Simulation summary

PdAg6 in R-3m; r2SCAN; net spin moment 0.00 Bohr magnetons per atom
RbCu4Se3(101) in P4/mmm; r2SCAN; work function Φ 3.82 eV
Nb2N3 in Pnma; revTPSS; net spin moment 0.00 Bohr magnetons per atom
WIr2 in Immm; r2SCAN; ΔHf -0.24 eV/atom
Al8SbP7 in F-43m; HSE06; calculated electronic band gap Eg with SOC included 1.35 eV
PS in Pbcn, scheme: MBD-FI, parts: layers; HSE06+MBD-FI (on r2SCAN+D4's structures, with its gain from restacking); E_exf (HSE06+MBD-FI) 14.1 meV/Å²
TiNiZn2(110) in F-43m, slab: large; RPBE; RPBE-calculated hydrogen adsorption energy ΔE_H* -0.73 eV; energy of adsorption of OH (GGA-RPBE) -1.255 eV; relative adsorption energy Ead(H) − Ead(OH) at the RPBE level 0.53 eV
MnNi5 in Cmmm; r2SCAN; elongation of the Wulff shape 1.016; Wulff shape flatness 1.01; weighted surface energy of the Wulff shape 2.28 J/m^2; E_form (5 nm NP) 0.072 eV/atom; sphericity of the equilibrium crystal shape 0.94